Simulation summary

- H₃PO₄-mediated aqueous Si–O bond hydrolysis in the Si(OSiH₃)₂(NH₂)-OSiH₃ cluster model of SiO_xN_y, 3 further explicit waters, etchant at 1 mol/L, associative path: ωB97M-V/SMD//B3LYP-D4 (remark: this method missed its lab check) Gibbs energy of the reactant complex relative to the separated reactants (25 °C) 22.2 kJ/mol, Gibbs energy of the first transition state relative to the separated reactants (Si-O forms, 25 °C) 30.6 kJ/mol, Gibbs energy of the first intermediate relative to the separated reactants (adduct, 25 °C) 12.9 kJ/mol, Gibbs energy of the second transition state relative to the separated reactants (H transfer, 25 °C) 27.3 kJ/mol, Gibbs energy of the second intermediate relative to the separated reactants (adduct, 25 °C) -0.1 kJ/mol, Gibbs energy of the third transition state relative to the separated reactants (Si-O breaks and H transfer, 25 °C) 27.6 kJ/mol
- GaN with 16.7% cation-site Y doping in the layered-hexagonal (h-BN-type) phase, layers held planar, clamped to the wurtzite phase's (0001) plane at +3% biaxial strain, one quasi-random Ga40Y8N48 cell: DFT-LDA (remark: not checked against measurements) energy relative to the wurtzite film 310.3 meV per formula unit
- Al1 Cu1 [No. 12], Hᵢ center, cell with β = 125°: r²SCAN (remark: not checked against measurements) formation energy relative to that of H's most stable site (extreme Cu-rich limit, where a native defect costs no energy) 0.00 eV, formation energy relative to that of H's most stable site (extreme Al-rich limit, where a native defect costs no energy) 0.21 eV, formation energy relative to that of H's most stable site (chemical potentials midway between their two extremes) 0.00 eV
- HfI₄ adsorbed on single-layer MoS₂ without a substrate, coverage 0.72 per nm², intact: r2SCAN+rVV10 deformation energy of the surface 0.00 eV, deformation energy of the adsorbate 0.00 eV, interaction energy of the deformed adsorbate and surface -0.56 eV, nonlocal dispersion term of the adsorption energy -0.46 eV, zero-point energy change on adsorption 0.01 eV, highest harmonic wavenumber of the adsorbate 218 cm-1